Computed values

[PET-MAD-S 1.6 (machine-learned potential)] Ge5Si7 (P1), point defect Ga_Ge (site 5 of 5), 1 in every 10 substituted: substitution energy E_sub = 0.1 eV
[PBEsol] InI (indium(I) iodide) (Cmcm), (0 0 1) slab, slab thickness = 7.0 Å: ionisation energy = 5.2 eV
[PBE] ordered Mg0.5Zn0.5O(11-20) surface (P3m1), slab thickness = 8.2 Å: ionisation energy = 5.7 eV
[MACE-MPA-0 (machine-learned potential)] SnTiZn2O6 (R3): cell volume per atom = 11 Å^3/atom
[PBEsol] MoNb3CN2 (I4mm), neutral point defect N_C, 35-atom cell, chemical potentials of the pure elements: formation enthalpy = -1.3 eV
[TPSS] MoZr3C4 (R-3m), point defect B_C (next to 3 Mo and 3 Zr), 6.25% B-doped: electronic density of states near the Fermi level (within about 0.4 eV) = 0.265 states/eV per atom
[PBE] NiPt2Ti3Ge3(1 0 0) surface (I-4m2), slab thickness = 8.3 Å: ⟨dNN⟩ = 2.471 Å, film thickness measured between the outermost atomic centers = 6.318 Å, minimum nearest-neighbour distance = 2.344 Å
[PBE] Cs2O (R-3m), (11-20) surface, 6.4 Å film: electron affinity (EA) = 1.6 eV [experiment: Cs2O (R-3m): electron affinity 0.6 eV (approximate)]
[HSE06@PBE] ordered In1.5Ga0.5S3 (R3): calculated energy band gap = 1.0 eV
[PBE] TiSiC2 (P6_3mc): bulk modulus B = 178 GPa
[revPBE] FeMgF4, (100)-oriented slab, ~10 Å thick ({110} of the parent tetragonal lattice), outermost F replaced by Cl: magnetic moment per atom = 0.7 μB per atom
[LDA] NiFeB2(0 1 0) surface (P2_1/m), slab thickness = 4.5 Å (remark: doubtful: it includes the strain energy of another functional's geometry): surface energy per unit area = 3.6 J m-2